Simulation summary

Q: What does DFT-PBEsol give for HfZrCN in P4/mmm (at 1.5 GPa)?
A: The relative volume variation is -0.563 %.

Task: estimate the DFT-PBE result for hexagonal Co<sub>2</sub>PI in P-6m2, no. 187 (at 5 GPa).
Answer: relative volume variation -4.335 %

Task: estimate the DFT-PBE result for tetragonal TiHf<sub>3</sub>O<sub>8</sub> in P-4m2, no. 115 (at 8 GPa).
Answer: relative volume variation -4.220 %

Task: estimate the DFT-r2SCAN result for hexagonal Cd<sub>2</sub>AsI in P-6m2, no. 187 (at 1 GPa).
Answer: relative volume variation -2.141 %

Task: estimate the DFT-PBE result for Mg3Zn2O5 in R-3m (at 2 GPa).
Answer: relative volume variation -1.230 %

Q: What does PBE+D3(BJ) give for tetragonal MgSnO<sub>2</sub> in P4mm, no. 99 (at 4 GPa)?
A: The relative volume variation is -12.32 %.

Q: What does DFT-PBE give for tetragonal NiCoIrSi<sub>6</sub> in I4mm, no. 107 (at 6 GPa)?
A: The relative volume variation is -3.413 %.

Q: What does DFT-PBE give for corundum-type Cr<sub>2</sub>O<sub>3</sub> (at 2.5 GPa)?
A: The relative volume variation is -1.159 %.